According to LC-ωPBE-D3(BJ)/SMD//B3LYP-D4, Si–H bond rupture in aqueous medium with F⁻ as the etching species (SiGe represented by the cluster Si(GeH3)(OH)2–H) (microsolvated by 3 extra waters, 1 mol/L etchant, associative route) (remark: this method missed its lab check) has a Gibbs energy of the product complex relative to the separated reactants (25 °C) of -52.7 kJ/mol.